Computed values

In-Ga-Zn oxide (amorphous, 10:1:1 metal atomic ratio), In atom (bonded to 5 O; to 6 O without the defect; 2.29 Å from the defect) at an O vacancy (charge 0; the missing O was bonded to 3 In; nearest metals In at 1.8 Å, In at 2.3 Å, In at 2.3 Å, In at 3.1 Å and In at 3.6 Å) by HSE06 on r2SCAN geometries (remark: such values missed their lab check, which had only other elements; a learned potential made the glass; it may ionize in a larger cell) -> nuclear quadrupole interaction constant C_Q(¹¹⁵In) 363 MHz
In-Ga-Zn oxide (amorphous, 2:2:1 metal atomic ratio), In atom (bonded to 6 O; to 5 O without the defect; 3.24 Å from the defect) at interstitial H (charge -1; as a hydroxyl; nearest metals In at 2.5 Å, In at 2.7 Å, Ga at 2.8 Å, In at 2.8 Å and In at 2.9 Å) by LAK on r2SCAN geometries (remark: such values missed their lab check, which had only other elements; a learned potential made the glass; metals trap two of the electrons, and in HSE06 such forms are almost never as stable as charge +1) -> nuclear quadrupole interaction constant C_Q(¹¹⁵In) -303 MHz
a-InGaZnO4 (cooling rate 3 K/ps), In atom (bonded to 5 O; 3.94 Å from the defect) at interstitial H (charge +1; as a hydroxyl; nearest metals Zn at 2.4 Å, Zn at 2.4 Å, In at 2.5 Å, Ga at 2.6 Å and Ga at 2.9 Å) by LAK on r2SCAN geometries (remark: such values missed their lab check, which had only other elements; a learned potential made the glass; includes a lasting rearrangement of the glass) -> nuclear quadrupole interaction constant C_Q(¹¹⁵In) -146 MHz
In-Ga-Zn oxide (amorphous, 2:1:1 metal atomic ratio), In atom (bonded to 6 O; 3.79 Å from the defect) at an O vacancy (charge 0; the missing O was bonded to 1 In and 2 Ga; nearest metals Ga at 1.6 Å, Ga at 1.6 Å, In at 2.1 Å, Zn at 3.2 Å and In at 3.2 Å) by r²SCAN (remark: such values missed their lab check, which had only other elements; a learned potential made the glass) -> nuclear quadrupole interaction constant C_Q(¹¹⁵In) -101 MHz, asymmetry parameter of the nuclear quadrupole interaction 0.27
amorphous In-Ga oxide (In:Ga = 3:1), In atom (bonded to 4 O and 1 H; to 5 O without the defect; 2.03 Å from the defect) at an O vacancy holding one H (charge -1; as H on metal; the missing O was bonded to 4 In; nearest metals Ga at 1.6 Å, In at 2.2 Å, In at 2.3 Å, In at 2.6 Å and In at 3.7 Å) by r²SCAN (remark: such values missed their lab check, which had only other elements; a learned potential made the glass; it may ionize in a larger cell; metals trap two of the electrons, and in HSE06 such forms are almost never as stable as charge +1) -> nuclear quadrupole interaction constant C_Q(¹¹⁵In) 287 MHz, asymmetry parameter of the nuclear quadrupole interaction 0.32
In-Ga-Zn oxide (amorphous, 4:2:3 metal atomic ratio), In atom (bonded to 6 O at 2.05 to 2.51 Å), non-defective cell, melt-quench realization 2 by r2SCAN with semicore states (remark: such values missed their lab check, which had only other elements; a learned potential made the glass) -> nuclear quadrupole interaction constant C_Q(¹¹⁵In) 347 MHz
In2O3 with an amorphous structure, In atom (bonded to 5 O at 2.06 to 2.20 Å), non-defective cell, melt-quench realization 3 by r²SCAN (remark: such values missed their lab check, which had only other elements; a learned potential made the glass; the sign means little, as η is near 1) -> nuclear quadrupole interaction constant C_Q(¹¹⁵In) 147 MHz, asymmetry parameter of the nuclear quadrupole interaction 0.95
In-Ga-Zn oxide (amorphous, 3:1:1 metal atomic ratio), In atom (bonded to 6 O at 2.04 to 2.40 Å), non-defective cell, melt-quench realization 3 by r2SCAN with semicore states (remark: such values missed their lab check, which had only other elements; a learned potential made the glass) -> nuclear quadrupole interaction constant C_Q(¹¹⁵In) 300 MHz
In-Ga-Zn oxide (amorphous, 1:3:2 metal atomic ratio), In atom (bonded to 5 O at 2.08 to 2.20 Å), non-defective cell, melt-quench realization 7 by r²SCAN (remark: such values missed their lab check, which had only other elements; a learned potential made the glass) -> nuclear quadrupole interaction constant C_Q(¹¹⁵In) 211 MHz, asymmetry parameter of the nuclear quadrupole interaction 0.25
amorphous In-Ga-Zn oxide (In:Ga:Zn = 5:1:6), In atom (bonded to 5 O; 3.62 Å from the defect) at an O vacancy holding one H (charge -1; as H on metal; the missing O was bonded to 1 In, 1 Ga and 2 Zn; nearest metals Zn at 2.0 Å, In at 2.1 Å, Zn at 2.3 Å, Ga at 2.4 Å and Zn at 2.9 Å) by HSE06 on r2SCAN geometries (remark: such values missed their lab check, which had only other elements; a learned potential made the glass; it may ionize in a larger cell; metals trap two of the electrons, and in HSE06 such forms are almost never as stable as charge +1) -> nuclear quadrupole interaction constant C_Q(¹¹⁵In) 91 MHz
amorphous InZnO_x (In/Zn = 5/1), In atom (bonded to 6 O; 2.73 Å from the defect) at interstitial H (charge +1; as a hydroxyl; nearest metals Zn at 2.6 Å, In at 2.7 Å, Zn at 2.8 Å, In at 2.9 Å and In at 3.2 Å) by HSE06 on r2SCAN geometries (remark: such values missed their lab check, which had only other elements; a learned potential made the glass) -> nuclear quadrupole interaction constant C_Q(¹¹⁵In) 186 MHz
In-Ga-Zn oxide (amorphous, 1:1:2 metal atomic ratio), In atom (neighbours O at 2.06, 2.10, 2.28 and 2.33 Å; H at 1.72 Å; nearest metal Zn at 3.06 Å; 1.72 Å from the defect) at an O vacancy holding two H (charge +2; as one H on metal and a hydroxyl; the missing O was bonded to 2 In and 2 Zn; nearest metals In at 2.0 Å, Zn at 2.5 Å, In at 2.8 Å, Zn at 3.1 Å and Zn at 3.5 Å) by HSE06 on r2SCAN geometries (remark: such values missed their lab check, which had only other elements; a learned potential made the glass; the sign means little, as η is near 1) -> nuclear quadrupole interaction constant C_Q(¹¹⁵In) -372 MHz, asymmetry parameter of the nuclear quadrupole interaction 0.95
amorphous InGaO_x (In/Ga = 1/1), In atom (with a share of the trapped electrons; neighbours O at 2.10, 2.20, 2.23 and 2.45 Å; nearest metal In at 2.93 Å; 1.74 Å from the defect) at an O vacancy holding one H (charge -1; as H on metal; the missing O was bonded to 3 In; nearest metals In at 1.7 Å, In at 1.9 Å, In at 2.4 Å, Ga at 3.4 Å and In at 3.4 Å) by r²SCAN (remark: such values missed their lab check, which had only other elements; a learned potential made the glass; metals trap two of the electrons, and in HSE06 such forms are almost never as stable as charge +1) -> nuclear quadrupole interaction constant C_Q(¹¹⁵In) 299 MHz, asymmetry parameter of the nuclear quadrupole interaction 0.13
amorphous InZnO_x (In/Zn = 1/1), In atom (bonded to 5 O; 2.60 Å from the defect) at an O vacancy holding two H (charge +2; as one H on metal and a hydroxyl; the missing O was bonded to 3 In and 1 Zn; nearest metals Zn at 1.9 Å, In at 2.2 Å, In at 2.2 Å, In at 2.7 Å and Zn at 3.3 Å) by LAK on r2SCAN geometries (remark: such values missed their lab check, which had only other elements; a learned potential made the glass; the structure isn't a minimum in HSE06) -> nuclear quadrupole interaction constant C_Q(¹¹⁵In) -151 MHz
In-Ga-Zn oxide (amorphous, 5:1:3 metal atomic ratio), In atom (bonded to 6 O at 2.08 to 2.40 Å), non-defective cell, melt-quench realization 3 by r2SCAN with semicore states (remark: such values missed their lab check, which had only other elements; a learned potential made the glass) -> nuclear quadrupole interaction constant C_Q(¹¹⁵In) -284 MHz
amorphous In-Ga-Zn oxide (In:Ga:Zn = 3:1:2), In atom (bonded to 5 O and 1 H; to 6 O without the defect; 2.15 Å from the defect) at an O vacancy holding two H (charge 0; as two H on metals; the missing O was bonded to 4 In; nearest metals In at 1.9 Å, In at 2.2 Å, In at 2.4 Å, In at 2.4 Å and Ga at 3.4 Å) by HSE06 on r2SCAN geometries (remark: such values missed their lab check, which had only other elements; a learned potential made the glass) -> nuclear quadrupole interaction constant C_Q(¹¹⁵In) 228 MHz
amorphous InGaO_x (In/Ga = 2/1), In atom (bonded to 6 O; 3.25 Å from the defect) at an O vacancy (charge 0; the missing O was bonded to 1 In and 2 Ga; nearest metals Ga at 2.0 Å, In at 2.1 Å, Ga at 2.3 Å, In at 2.4 Å and In at 3.2 Å) by LAK on r2SCAN geometries (remark: such values missed their lab check, which had only other elements; a learned potential made the glass) -> nuclear quadrupole interaction constant C_Q(¹¹⁵In) 185 MHz
In-Ga-Zn oxide (amorphous, 3:2:1 metal atomic ratio), In atom (bonded to 4 O; to 5 O without the defect; 2.71 Å from the defect) at an O vacancy holding one H (charge +1; as H on metal; the missing O was bonded to 2 In, 1 Ga and 1 Zn; nearest metals Ga at 1.9 Å, Zn at 2.5 Å, In at 2.7 Å, In at 3.1 Å and In at 3.6 Å) by LAK on r2SCAN geometries (remark: such values missed their lab check, which had only other elements; a learned potential made the glass) -> nuclear quadrupole interaction constant C_Q(¹¹⁵In) -379 MHz
In-Ga-Zn oxide (amorphous, 2:3:1 metal atomic ratio), In atom (with a share of the trapped electrons; neighbours O at 2.08, 2.15 and 2.20 Å; nearest metal Ga at 2.75 Å; 1.77 Å from the defect) at an O vacancy (charge 0; the missing O was bonded to 1 In and 3 Ga; nearest metals In at 1.8 Å, Ga at 2.0 Å, Ga at 2.3 Å, Ga at 2.3 Å and Zn at 3.5 Å) by HSE06 on r2SCAN geometries (remark: such values missed their lab check, which had only other elements; a learned potential made the glass) -> nuclear quadrupole interaction constant C_Q(¹¹⁵In) -309 MHz, asymmetry parameter of the nuclear quadrupole interaction 0.70
In-Ga-Zn oxide (amorphous, 2:1:2 metal atomic ratio), In atom (bonded to 6 O; to 5 O without the defect; 4.00 Å from the defect) at interstitial H (charge -1; as H on metal; nearest metals Zn at 1.6 Å, Ga at 1.8 Å, In at 3.0 Å, Zn at 3.5 Å and In at 3.5 Å) by r²SCAN (remark: such values missed their lab check, which had only other elements; a learned potential made the glass; usually not the lowest form at this charge; includes a lasting rearrangement of the glass; the sign means little, as η is near 1) -> nuclear quadrupole interaction constant C_Q(¹¹⁵In) 240 MHz, asymmetry parameter of the nuclear quadrupole interaction 0.96
amorphous InZnO_x (In/Zn = 2/1), In atom (bonded to 5 O; 2.68 Å from the defect) at an O vacancy holding two H (charge +2; as one H on metal and a hydroxyl; the missing O was bonded to 4 In; nearest metals In at 2.1 Å, In at 2.2 Å, In at 2.7 Å, In at 3.1 Å and In at 3.5 Å) by r²SCAN (remark: such values missed their lab check, which had only other elements; a learned potential made the glass) -> nuclear quadrupole interaction constant C_Q(¹¹⁵In) 251 MHz, asymmetry parameter of the nuclear quadrupole interaction 0.84
amorphous InZnO_x (In/Zn = 1/2), In atom (bonded to 6 O; 2.58 Å from the defect) at interstitial H (charge -1; as a hydroxyl; nearest metals Zn at 2.4 Å, Zn at 2.5 Å, In at 2.6 Å, In at 2.6 Å and In at 2.8 Å) by HSE06 on r2SCAN geometries (remark: such values missed their lab check, which had only other elements; a learned potential made the glass; it may ionize in a larger cell; metals trap two of the electrons, and in HSE06 such forms are almost never as stable as charge +1; includes a lasting rearrangement of the glass) -> nuclear quadrupole interaction constant C_Q(¹¹⁵In) -137 MHz
In-Ga-Zn oxide (amorphous, 4:1:1 metal atomic ratio), In atom (bonded to 6 O; 3.65 Å from the defect) at an O vacancy holding one H (charge -1; as H on metal; the missing O was bonded to 2 In and 2 Ga; nearest metals Ga at 1.8 Å, Ga at 2.2 Å, In at 2.3 Å, In at 2.3 Å and Ga at 3.4 Å) by HSE06 on r2SCAN geometries (remark: such values missed their lab check, which had only other elements; a learned potential made the glass; the structure isn't a minimum in HSE06; it may ionize in a larger cell; metals trap two of the electrons, and in HSE06 such forms are almost never as stable as charge +1; the sign means little, as η is near 1) -> nuclear quadrupole interaction constant C_Q(¹¹⁵In) 209 MHz
amorphous In-Ga-Zn oxide (In:Ga:Zn = 1:3:6), In atom (bonded to 5 O; 2.71 Å from the defect) at interstitial H (charge -1; as H on metal; nearest metals Ga at 1.6 Å, Zn at 2.1 Å, In at 2.7 Å, Zn at 3.2 Å and Ga at 3.3 Å) by HSE06 on r2SCAN geometries (remark: such values missed their lab check, which had only other elements; a learned potential made the glass; usually not the lowest form at this charge; includes a lasting rearrangement of the glass) -> nuclear quadrupole interaction constant C_Q(¹¹⁵In) -263 MHz